Simulation summary

MACE-MPA-0 (machine-learned potential) run on Ga3PNSb (Cm, monoclinic) finished: bulk modulus = 59 GPa
HSE06@PBE run on InGa3Se2S2 (P3m1, trigonal) finished: calculated band gap = 1.69 eV